First-principles data

Within MACE-MPA-0 (machine-learned potential), MnSnCl6 (P312) (remark: not the ground state; without LO-TO splitting) is found to have a top optical phonon of 253 cm⁻¹. Within MACE-MPA-0 (machine-learned potential), O4PRb2Tl (Imm2) (remark: without LO-TO splitting) is found to have a top optical phonon of 948 cm⁻¹. Within TM, Cr2Ir (Fd-3m) (-0.5% biaxial strain in the (001) plane) is found to have a volume of 12.0 Å³ per atom. CoAg (P4/nmm) was studied in DFT-r2SCAN (remark: doubtful: it relaxed to a cell whose proportions differ from the given one's by over 8%), where its volume equals 14.3 Å³ per atom.